crystal  space group  functional  result
Co2Cu2Al intermetallic  I4/mmm  EAM (force field)  elastic modulus C44 85.30 GPa; polycrystalline Poisson's ratio ν (Hill average) 0.356; polycrystalline P-wave velocity 4.300 km s⁻¹; aggregate shear-wave velocity VS 2.035 km s⁻¹; θD from elastic constants 294.4 K
AgNi  Pm-3m  DFT-PBEsol  density of states within about 0.2 eV of the Fermi energy 1.654 states/eV per atom; average band velocity magnitude at EF 1.936 10⁵ m/s; spin polarization near EF -49.04 %; G_VRH 33.19 GPa; E_VRH 93.10 GPa; elastic modulus C11 161.2 GPa